Within HSE06 hybrid DFT, a Ca_Mo center in 2H-molybdenum diselenide is found to have a nearest-neighbour Ca–Se distance, charge state 0 of 2.70 Å, a displacement of Ca from the lattice site in charge state 0 of 0.01 Å, a nearest-neighbour Ca–Se distance, charge state -1 of 2.70 Å, a displacement of Ca from the lattice site in charge state -1 of 0.01 Å, a nearest-neighbour Ca–Se distance, charge state -2 of 2.70 Å and a displacement of Ca from the lattice site in charge state -2 of 0.03 Å.